DFT results

The reaction Mg* + Cl* + HCOOH(g) → Mg(HCOO)* + HCl(g) at a top Mg atom (originally bonded to 5 Cl) on (10-14) MgCl2 (1.56 nm^2 surface supercell) was studied in RPBE//r2SCAN+rVV10 (remark: not checked against measurements), where its ΔE of ligand uptake equals 0.14 eV.
An In atom (bonded to 6 O; 2.74 Å from the defect) at interstitial H (charge -1; as a hydroxyl; nearest metals In at 2.6 Å, In at 2.7 Å, In at 2.9 Å, In at 2.9 Å and Ga at 3.2 Å) in a-InGaZnO (In:Ga:Zn = 3:2:1) was studied in r2SCAN (remark: not checked against measurements; a learned potential made the glass; it may ionize in a larger cell; metals trap two of the electrons, and in HSE06 such forms are almost never as stable as charge +1; without the cell's charged background, about 0.2 eV higher per unit of positive charge; with the core hole its sign may differ), where its initial-state In 1s core-level shift (CLS) from the mean In binding energy in the defect-free film equals -0.35 eV and its ΔE_B(In 1s, initial state) with respect to the same site in the defect-free cell equals 0.05 eV.